First-principles data

(101) surface of α-cristobalite SiO2 with a single-silanol density of 4.9 nm⁻², O atom (in C6H20HfN3O3Sn; bonded to Sn and Hf; accepting an H bond from O) of the adsorbed product of the step Hf-O-H* + Sn(NMe2)4 → Hf-O-Sn(NMe2)3* + HNMe2 (earlier: HfCl4 binds at O-H and loses Cl as HCl, then H2O replaces the grafted group's Cl with OH, releasing HCl (three times)), areal coverage of 0.61 per square nanometer by r2SCAN on r2SCAN+rVV10 geometries (remark: the product may have lower forms) -> initial-state Bader charge of O (no core hole) -1.27 e, QTAIM charge of O in the presence of the core hole, including the hole's charge -0.77 e, change in adsorbate Bader electron population from the ground state to the core-hole state (overestimates electron transfer) 0.14